r²SCAN on HSE06 geometries predicts that the Cr(Zn) defect in B4 zinc monoxide (charge +1, spin 3/2, about Cs symmetry, nucleus: Zn with 4 O at 1.95 to 2.03 Å, 3.29 Å from the atom with the most spin, mean of 2 alike) (remark: the isotropic part lacks core polarization) has a ⁶⁷Zn isotropic hyperfine interaction A_iso of 3.72 MHz and a ⁶⁷Zn anisotropic hyperfine constant b (A∥ = a + 2b) of 0.20 MHz.